BaAuO2 in R-3m by PBEsol → volume per atom 22.6 Å³ per atom
GaSI in Pmn21 by PET-OMat-S+D3(BJ) (machine-learned potential) → volume per atom 28.8 Å³ per atom
Ta2Rh2GaAl in Amm2 by BEEF-vdW → volume per atom 15.5 Å³ per atom
monoclinic FeTaNbO6 in Cm, no. 8 by PBEsol → volume per atom 12.1 Å³ per atom
tetragonal Sr4AgPtPd6Al8 in I-42m, no. 121 by PET-OMat-S (machine-learned potential) → volume per atom 20.7 Å³ per atom
Sr2CaIr in Pnma by r2SCAN → volume per atom 33.6 Å³ per atom
hexagonal Sc2MnNi3 in P63/mmc, no. 194 by PBEsol → volume per atom 13.6 Å³ per atom
orthorhombic ordered Ba0.5Sr0.5AuAs0.5P0.5 in C2221, no. 20 by HSE06 → volume per atom 25.5 Å³ per atom